## gas-phase silylation MoO2(acac)2 + SiH4 → MoO2(SiH3)(acac) + Hacac, Hacac: acetylacetone (enol), acac: acetylacetonate
transition-state theory with Eckart tunneling on PW6B95-D3(BJ)//ωB97X-D3(BJ) (ωB97X-V for some structures) results
remark: not checked against measurements
log10 of the rate constant in cm³ molecule⁻¹ s⁻¹ (100 °C, high-pressure limit): -40.3
log10 of the rate constant in cm³ molecule⁻¹ s⁻¹ (200 °C, high-pressure limit): -34.7
log10 of the rate constant in cm³ molecule⁻¹ s⁻¹ (300 °C, high-pressure limit): -30.9
log10 of the rate constant in cm³ molecule⁻¹ s⁻¹ (400 °C, high-pressure limit): -28.3

## the gas-phase protolysis NbBr5 + HI → NbBr4I + HBr
transition-state theory with Eckart tunneling on CCSD(T)//ωB97X-D3(BJ) results
remark: the same calculation in ωB97M-V missed its lab check on rates; its basis overbinds saddles with such heavy atoms, so the barrier is probably too low
log10 of the rate constant in cm³ molecule⁻¹ s⁻¹ (100 °C, high-pressure limit): -16.1
log10 of the rate constant in cm³ molecule⁻¹ s⁻¹ (200 °C, high-pressure limit): -15.6
log10 of the rate constant in cm³ molecule⁻¹ s⁻¹ (300 °C, high-pressure limit): -15.2
log10 of the rate constant in cm³ molecule⁻¹ s⁻¹ (400 °C, high-pressure limit): -14.9

## protonolysis reaction MoO₂I₂(g) + HCl(g) → MoO₂ClI(g) + HI(g)
transition-state theory with Eckart tunneling on r²SCAN-D4//ωB97X-D3(BJ) results
remark: the same calculation in ωB97M-V missed its lab check on rates
log10 of the rate constant in cm³ molecule⁻¹ s⁻¹ (100 °C, high-pressure limit): -20.1
log10 of the rate constant in cm³ molecule⁻¹ s⁻¹ (200 °C, high-pressure limit): -18.7
log10 of the rate constant in cm³ molecule⁻¹ s⁻¹ (300 °C, high-pressure limit): -17.7
log10 of the rate constant in cm³ molecule⁻¹ s⁻¹ (400 °C, high-pressure limit): -16.9

## gas-phase reaction Hf(CH3)2Cp2 + SiH3OH → Hf(OSiH3)(CH3)Cp2 + CH4, second reactant: a molecular model of a lone silanol, in its smallest model; surface modeled: silica
transition-state theory with Eckart tunneling on ωB97M-V//ωB97X-D3(BJ) results
remark: not checked against measurements
log10 of the rate constant in cm³ molecule⁻¹ s⁻¹ (100 °C, high-pressure limit): -18.6
log10 of the rate constant in cm³ molecule⁻¹ s⁻¹ (200 °C, high-pressure limit): -18.1
log10 of the rate constant in cm³ molecule⁻¹ s⁻¹ (300 °C, high-pressure limit): -17.8
log10 of the rate constant in cm³ molecule⁻¹ s⁻¹ (400 °C, high-pressure limit): -17.5

## the gas-phase reaction WCl5 + SiF(OSiH3)3 → WCl4F + SiCl(OSiH3)3, second reactant: a molecular model of a fluoride; surface modeled: silica
transition-state theory with Eckart tunneling on r²SCAN-D4//ωB97X-D3(BJ) results
remark: not checked against measurements; strong spin-orbit coupling is left out
log10 of the rate constant in cm³ molecule⁻¹ s⁻¹ (100 °C, high-pressure limit): -26.6
log10 of the rate constant in cm³ molecule⁻¹ s⁻¹ (200 °C, high-pressure limit): -24.4
log10 of the rate constant in cm³ molecule⁻¹ s⁻¹ (300 °C, high-pressure limit): -22.9
log10 of the rate constant in cm³ molecule⁻¹ s⁻¹ (400 °C, high-pressure limit): -21.8

## gas-phase oxidative addition Rh(C2H4)Cp + H2O → RhH(C2H4)Cp(OH)
transition-state theory with Eckart tunneling on r²SCAN-D4//ωB97X-D3(BJ) results
remark: the same calculation in ωB97M-V missed its lab check on rates; may be far slower at low pressure
log10 of the rate constant in cm³ molecule⁻¹ s⁻¹ (100 °C, high-pressure limit): -14.3
log10 of the rate constant in cm³ molecule⁻¹ s⁻¹ (200 °C, high-pressure limit): -14.1
log10 of the rate constant in cm³ molecule⁻¹ s⁻¹ (300 °C, high-pressure limit): -14.0
log10 of the rate constant in cm³ molecule⁻¹ s⁻¹ (400 °C, high-pressure limit): -13.9

## insertion reaction Ta(CH₃)₃Cl₂ + SiH₂ → Ta(SiH₂CH₃)(CH₃)₂Cl₂ in the gas phase
transition-state theory with Eckart tunneling on ωB97M-V//ωB97X-D3(BJ) results
remark: this method missed its lab check on rates; a lower saddle may exist; may be far slower at low pressure
log10 of the rate constant in cm³ molecule⁻¹ s⁻¹ (100 °C, high-pressure limit): -15.8
log10 of the rate constant in cm³ molecule⁻¹ s⁻¹ (200 °C, high-pressure limit): -15.2
log10 of the rate constant in cm³ molecule⁻¹ s⁻¹ (300 °C, high-pressure limit): -14.8
log10 of the rate constant in cm³ molecule⁻¹ s⁻¹ (400 °C, high-pressure limit): -14.5

## ligand-exchange pathway from AlF₃ + Si₂H₆ to AlHF₂ + SiH₃SiH₂F in the gas phase
transition-state theory with Eckart tunneling on PW6B95-D3(BJ)//ωB97X-D3(BJ) results
remark: not checked against measurements
log10 of the rate constant in cm³ molecule⁻¹ s⁻¹ (100 °C, high-pressure limit): -17.6
log10 of the rate constant in cm³ molecule⁻¹ s⁻¹ (200 °C, high-pressure limit): -16.8
log10 of the rate constant in cm³ molecule⁻¹ s⁻¹ (300 °C, high-pressure limit): -16.2
log10 of the rate constant in cm³ molecule⁻¹ s⁻¹ (400 °C, high-pressure limit): -15.8

## protonolysis reaction WF₆(g) + HI(g) → WF₅I(g) + HF(g)
transition-state theory with Eckart tunneling on ωB97M-V//ωB97X-D3(BJ) results
remark: this method missed its lab check on rates; part of the path wasn't followed, so the barrier may be higher
log10 of the rate constant in cm³ molecule⁻¹ s⁻¹ (100 °C, high-pressure limit): -31.1
log10 of the rate constant in cm³ molecule⁻¹ s⁻¹ (200 °C, high-pressure limit): -27.2
log10 of the rate constant in cm³ molecule⁻¹ s⁻¹ (300 °C, high-pressure limit): -24.6
log10 of the rate constant in cm³ molecule⁻¹ s⁻¹ (400 °C, high-pressure limit): -22.8

## gas-phase addition Ta((CH3)3CN)(N(CH3)2)3 + H2 → TaH((CH3)3CNH)(N(CH3)2)3
transition-state theory with Eckart tunneling on PBE0-D3(BJ)//ωB97X-D3(BJ) results
remark: not checked against measurements; may be far slower at low pressure
log10 of the rate constant in cm³ molecule⁻¹ s⁻¹ (100 °C, high-pressure limit): -25.5
log10 of the rate constant in cm³ molecule⁻¹ s⁻¹ (200 °C, high-pressure limit): -22.8
log10 of the rate constant in cm³ molecule⁻¹ s⁻¹ (300 °C, high-pressure limit): -20.9
log10 of the rate constant in cm³ molecule⁻¹ s⁻¹ (400 °C, high-pressure limit): -19.5

## gas-phase reaction MoO2Br2 + SiH3NHSiH3 → MoO2(N(SiH3)2)Br + HBr, second reactant: a molecular model of an imide bridge; surface modeled: silicon nitride
transition-state theory with Eckart tunneling on ωB97M-V//ωB97X-D3(BJ) results
remark: not checked against measurements
log10 of the rate constant in cm³ molecule⁻¹ s⁻¹ (100 °C, high-pressure limit): -25.5
log10 of the rate constant in cm³ molecule⁻¹ s⁻¹ (200 °C, high-pressure limit): -23.4
log10 of the rate constant in cm³ molecule⁻¹ s⁻¹ (300 °C, high-pressure limit): -22.0
log10 of the rate constant in cm³ molecule⁻¹ s⁻¹ (400 °C, high-pressure limit): -20.9

## gas-phase reaction between Al(CH₃)₃ and atomic H yielding Al(CH₂)(CH₃)₂ and H₂ by abstraction
transition-state theory with Eckart tunneling on r²SCAN-D4//ωB97X-D3(BJ) results
log10 of the rate constant in cm³ molecule⁻¹ s⁻¹ (100 °C, high-pressure limit): -10.3
log10 of the rate constant in cm³ molecule⁻¹ s⁻¹ (200 °C, high-pressure limit): -10.2
log10 of the rate constant in cm³ molecule⁻¹ s⁻¹ (300 °C, high-pressure limit): -10.1
log10 of the rate constant in cm³ molecule⁻¹ s⁻¹ (400 °C, high-pressure limit): -10.1

## the gas-phase reaction Hf(N(CH3)2)3Cp + SiH3OH → Hf(N(CH3)2)2(OSiH3)Cp + HN(CH3)2, second reactant: a molecular model of a lone silanol, in its smallest model; surface modeled: silica
transition-state theory with Eckart tunneling on PBE0-D3(BJ)//ωB97X-D3(BJ) results
remark: not checked against measurements; overstated, as the saddle lies below the reactants
log10 of the rate constant in cm³ molecule⁻¹ s⁻¹ (100 °C, high-pressure limit): -13.0
log10 of the rate constant in cm³ molecule⁻¹ s⁻¹ (200 °C, high-pressure limit): -13.7
log10 of the rate constant in cm³ molecule⁻¹ s⁻¹ (300 °C, high-pressure limit): -14.1
log10 of the rate constant in cm³ molecule⁻¹ s⁻¹ (400 °C, high-pressure limit): -14.3

## gas-phase abstraction Al(CH3CH(CH3)O)(CH3)2 + OH → Al(CH3CH(CH2)O)(CH3)2 + H2O
transition-state theory with Eckart tunneling on PW6B95-D3(BJ)//ωB97X-D3(BJ) results
remark: in ωB97M-V at 300 °C it's limited by collisions, so only an upper bound; overstated, as the saddle lies below the reactants; the pair may be trapped as a complex
log10 of the rate constant in cm³ molecule⁻¹ s⁻¹ (100 °C, high-pressure limit): -9.2
log10 of the rate constant in cm³ molecule⁻¹ s⁻¹ (200 °C, high-pressure limit): -9.2
log10 of the rate constant in cm³ molecule⁻¹ s⁻¹ (300 °C, high-pressure limit): -9.1
log10 of the rate constant in cm³ molecule⁻¹ s⁻¹ (400 °C, high-pressure limit): -9.1

## gas-phase protolysis IrCp(CO)2 + HI → IrI(CO)2 + CpH
transition-state theory with Eckart tunneling on r²SCAN-D4//ωB97X-D3(BJ) results
remark: the same calculation in ωB97M-V missed its lab check on rates
log10 of the rate constant in cm³ molecule⁻¹ s⁻¹ (100 °C, high-pressure limit): -25.7
log10 of the rate constant in cm³ molecule⁻¹ s⁻¹ (200 °C, high-pressure limit): -23.2
log10 of the rate constant in cm³ molecule⁻¹ s⁻¹ (300 °C, high-pressure limit): -21.5
log10 of the rate constant in cm³ molecule⁻¹ s⁻¹ (400 °C, high-pressure limit): -20.3

## O-atom transfer Ru(C₆H₆)(g) + N₂O(g) → RuO(C₆H₆)(g) + N₂(g)
transition-state theory with Eckart tunneling on ωB97M-V//ωB97X-D3(BJ) (ωB97X-V for some structures) results
remark: this method missed its lab check on rates; needs a change of spin, so may be far slower; overstated, as the saddle lies below the reactants; a path in another spin may be far faster
log10 of the rate constant in cm³ molecule⁻¹ s⁻¹ (100 °C, singlet path, high-pressure limit): -14.0
log10 of the rate constant in cm³ molecule⁻¹ s⁻¹ (200 °C, singlet path, high-pressure limit): -14.0
log10 of the rate constant in cm³ molecule⁻¹ s⁻¹ (300 °C, singlet path, high-pressure limit): -14.0
log10 of the rate constant in cm³ molecule⁻¹ s⁻¹ (400 °C, singlet path, high-pressure limit): -13.9

## gas-phase reaction of Pt(CH₃)₂(CO)₂ with H₂ giving the oxidative-addition product PtH₂(CH₃)₂(CO)₂
transition-state theory with Eckart tunneling on ωB97M-V//ωB97X-D3(BJ) results
remark: this method missed its lab check on rates; may be far slower at low pressure
log10 of the rate constant in cm³ molecule⁻¹ s⁻¹ (100 °C, high-pressure limit): -27.9
log10 of the rate constant in cm³ molecule⁻¹ s⁻¹ (200 °C, high-pressure limit): -24.6
log10 of the rate constant in cm³ molecule⁻¹ s⁻¹ (300 °C, high-pressure limit): -22.4
log10 of the rate constant in cm³ molecule⁻¹ s⁻¹ (400 °C, high-pressure limit): -20.9

## the gas-phase oxidative addition Ir(CH2CHCH2)(CO)2 + Si2H6 → Ir(CH2CHCH2)(SiH3)2(CO)2
transition-state theory with Eckart tunneling on ωB97M-V//ωB97X-D3(BJ) results
remark: this method missed its lab check on rates; may be far slower at low pressure
log10 of the rate constant in cm³ molecule⁻¹ s⁻¹ (100 °C, high-pressure limit): -18.9
log10 of the rate constant in cm³ molecule⁻¹ s⁻¹ (200 °C, high-pressure limit): -18.0
log10 of the rate constant in cm³ molecule⁻¹ s⁻¹ (300 °C, high-pressure limit): -17.5
log10 of the rate constant in cm³ molecule⁻¹ s⁻¹ (400 °C, high-pressure limit): -17.0

## gas-phase reaction between Ti(CH₃)Cl₃ and atomic H yielding Ti(CH₃)Cl₂ and HCl by abstraction
transition-state theory with Eckart tunneling on r²SCAN-D4//ωB97X-D3(BJ) results
remark: not checked against measurements; a far lower saddle may exist
log10 of the rate constant in cm³ molecule⁻¹ s⁻¹ (100 °C, high-pressure limit): -9.6
log10 of the rate constant in cm³ molecule⁻¹ s⁻¹ (200 °C, high-pressure limit): -9.7
log10 of the rate constant in cm³ molecule⁻¹ s⁻¹ (300 °C, high-pressure limit): -9.8
log10 of the rate constant in cm³ molecule⁻¹ s⁻¹ (400 °C, high-pressure limit): -9.8

## the gas-phase insertion Ti(CH3)Cl3 + SiH2 → Ti(SiH2CH3)Cl3
transition-state theory with Eckart tunneling on r²SCAN-D4//ωB97X-D3(BJ) results
remark: the same calculation in ωB97M-V missed its lab check on rates; overstated, as the saddle lies below the reactants; may be far slower at low pressure
log10 of the rate constant in cm³ molecule⁻¹ s⁻¹ (100 °C, high-pressure limit): -12.4
log10 of the rate constant in cm³ molecule⁻¹ s⁻¹ (200 °C, high-pressure limit): -12.6
log10 of the rate constant in cm³ molecule⁻¹ s⁻¹ (300 °C, high-pressure limit): -12.6
log10 of the rate constant in cm³ molecule⁻¹ s⁻¹ (400 °C, high-pressure limit): -12.7

## gas-phase reaction between SiCl(CH₃)₃ and atomic H yielding Si(CH₃)₃ and HCl by abstraction
transition-state theory with Eckart tunneling on PW6B95-D3(BJ)//ωB97X-D3(BJ) results
log10 of the rate constant in cm³ molecule⁻¹ s⁻¹ (100 °C, high-pressure limit): -20.7
log10 of the rate constant in cm³ molecule⁻¹ s⁻¹ (200 °C, high-pressure limit): -18.6
log10 of the rate constant in cm³ molecule⁻¹ s⁻¹ (300 °C, high-pressure limit): -17.2
log10 of the rate constant in cm³ molecule⁻¹ s⁻¹ (400 °C, high-pressure limit): -16.2

## gas-phase reaction Hf(CH3O)3Cp + SiH(NH2)3 → HfH(CH3O)3 + Si(NH2)3(cyclo[CHCHCHCHCH]), second reactant: a molecular model of a hydride on nitride; surface modeled: silicon nitride
transition-state theory with Eckart tunneling on PW6B95-D3(BJ)//ωB97X-D3(BJ) results
remark: not checked against measurements; another of the model's groups binds in the highest saddle, which may lie too low
log10 of the rate constant in cm³ molecule⁻¹ s⁻¹ (100 °C, high-pressure limit): -30.6
log10 of the rate constant in cm³ molecule⁻¹ s⁻¹ (200 °C, high-pressure limit): -27.6
log10 of the rate constant in cm³ molecule⁻¹ s⁻¹ (300 °C, high-pressure limit): -25.7
log10 of the rate constant in cm³ molecule⁻¹ s⁻¹ (400 °C, high-pressure limit): -24.3

## homogeneous gas reaction Al(CH₃)₃ + CH₃ → Al(CH₂)(CH₃)₂ + CH₄ (abstraction route)
transition-state theory with Eckart tunneling on PW6B95-D3(BJ)//ωB97X-D3(BJ) results
log10 of the rate constant in cm³ molecule⁻¹ s⁻¹ (100 °C, high-pressure limit): -16.8
log10 of the rate constant in cm³ molecule⁻¹ s⁻¹ (200 °C, high-pressure limit): -15.9
log10 of the rate constant in cm³ molecule⁻¹ s⁻¹ (300 °C, high-pressure limit): -15.3
log10 of the rate constant in cm³ molecule⁻¹ s⁻¹ (400 °C, high-pressure limit): -14.9

## gas-phase reaction MoF6 + Si(CH3)(OSiH3)3 → Mo(CH3)F5 + SiF(OSiH3)3, second reactant: a molecular model of a methyl; surface modeled: a low-k organosilicate
transition-state theory with Eckart tunneling on PW6B95-D3(BJ)//ωB97X-D3(BJ) results
remark: not checked against measurements
log10 of the rate constant in cm³ molecule⁻¹ s⁻¹ (100 °C, high-pressure limit): -42.2
log10 of the rate constant in cm³ molecule⁻¹ s⁻¹ (200 °C, high-pressure limit): -36.7
log10 of the rate constant in cm³ molecule⁻¹ s⁻¹ (300 °C, high-pressure limit): -33.1
log10 of the rate constant in cm³ molecule⁻¹ s⁻¹ (400 °C, high-pressure limit): -30.5